Simulation summary

a (11$\bar{2}$0)-oriented Zr$_{2}$TiVC$_{4}$ surface in No. 160 (7.9 Å slab) was studied in vdW-DF2, where its computed energy gap equals 0.00 eV. Within GW (G0W0@r²SCAN), a (100)-oriented CdZn$_{2}$Te$_{3}$ surface in No. 36 (6.6 Å slab) is found to have a computed energy gap of 3.84 eV. a (100)-oriented CuIn$_{2}$AsS$_{2}$ surface in No. 119 (10.2 Å slab) was studied in rev-vdW-DF2, where its computed energy gap equals 0.00 eV. Within HSE06, CoNi$_{3}$Pt$_{4}$ in No. 1 is found to have a net magnetic moment μ of 0.82 μ_B/atom. NaBa$_{2}$Sr$_{2}$Ta$_{3}$O$_{12}$ in No. 69 was studied in r2SCAN (remark: doubtful), where its hole effective mass (harmonic mean over directions) equals 1.127 mₑ. SnGe2SiSe4S4 in P2 was studied in PBEsol, where its G$_{VRH}$ equals 11.97 GPa, its Young's modulus (Voigt–Reuss–Hill average) equals 29.65 GPa, its maximum phonon frequency at Γ (simulation cell) equals 514.9 cm^-1, its energy relative to the composition-weighted average of SnGe$_{2}$SiSe$_{8}$ and SnGe$_{2}$SiS$_{8}$ in their P2 forms equals 4.279 meV atom⁻¹, its Hill-averaged Poisson ratio equals 0.238 and its longitudinal wave velocity of the polycrystalline aggregate equals 2.972 km s⁻¹. Pu$_{2}$RuOsB$_{8}$ in No. 38 was studied in PBEsol (remark: not the ground state), where its average distance from Ru to its 10 nearest neighbors equals 2.316 Å. Sn$_{2}$Sb$_{2}$Se$_{5}$ in No. 164 was studied in HISS, where its computed max. energy gap near E$_{F}$ equals 0.476 eV and its computed electronic gap between occupied and empty levels equals 0.476 eV.